We ran DFT (r2SCAN) on the complex formed by the hydrogen interstitial and tantalum incorporated on the hafnium sublattice in polar orthorhombic hafnium(IV) oxide (Pca2$_{1}$, no. 29) (remark: some electrons of Ta_Hf–H_i(-5) may be the host's own; some electrons of Ta_Hf(-4) may be the host's own) and found that its pair binding energy for Ta$_{\mathrm{Hf}}$[4−] + H$_{\mathrm{i}}$[−] ⇌ (Ta$_{\mathrm{Hf}}$–H$_{\mathrm{i}}$)[5−] (positive if bound) is 0.10 eV.
We ran hybrid DFT (HSE06) on C on Si's site next to Ga on Si's site in 4H-SiC (P63mc) and found that its pair binding energy for C$_{\mathrm{Si}}$[0] + Ga$_{\mathrm{Si}}$[0] ⇌ (C$_{\mathrm{Si}}$–Ga$_{\mathrm{Si}}$)[0] (positive if bound) is 0.29 eV and its pair binding energy for C$_{\mathrm{Si}}$[0] + Ga$_{\mathrm{Si}}$[−] ⇌ (C$_{\mathrm{Si}}$–Ga$_{\mathrm{Si}}$)[−] (positive if bound) is 0.07 eV.